{"compound": "hexagonal La2O3", "space_group": "P-3m1", "system": "vacancy of O, on the O site with 4 La neighbours at a mean 2.39 Å, net spin 0 μB at charge +2 and 1 μB at charge +1, in a metastable form at charge +1", "method": "HSE06", "trap level E_t − E_v (1+/2+) [eV]": 3.79, "trap depth E_c − E_t (1+/2+) [eV]": 1.44}